Simulation summary

Compound, Symmetry, Theory, Layer ionisation energy [eV], Layer electron affinity [eV], Layer thickness between outermost nuclei [Å], Layer spacing in the crystal [Å], Shortest contact between layers [Å]
Li2Sn(OH)6·2H2O, P21/c, r2SCAN+rVV10, 6.49, 1.56, 4.16, 5.14, 1.81